MoH2Br6 [P-1, No. 2] | r²SCAN+U+rVV10 | volume 26 Å³/atom
LaFe2Si [R-3m, No. 166] | r²SCAN | energy of formation -0.2 eV/atom
SrLaAgAu [Amm2] | r²SCAN | electrons per atom (filled shells, Au 5d) 9.7 | band centre from the Fermi level (filled shells, Au 5d) -4.83 eV
CuSn2S4 [Fd-3m, No. 227] | HSE | theoretical band gap 0.0 eV
CrTiO4(SO4) [P1, No. 1] | r²SCAN | elastic constant (C24) 3.5 GPa | elastic constant (C25) -0.6 GPa | elastic constant (C26) -1.0 GPa | elastic constant (C34) -2.2 GPa | elastic constant (C35) -1.4 GPa | elastic constant (C36) 0.9 GPa
PdPt4 [Immm] | r²SCAN | states at the Fermi level 1.60 per eV per atom
UAl [Pmma, No. 51] | r²SCAN | mean Bader charge (U) 0.03 e | mean Bader charge (Al) -0.03 e
NiPt2B [Pnma] | r²SCAN | states at the Fermi level 0.58 per eV per atom